We ran r2SCAN on InY₂Zn (P4/mmm, no. 123) (uniaxially strained by +1.2% along [001]) and found that its lowest zone-center optical phonon frequency (negative if imaginary) is 101.5 cm^-1.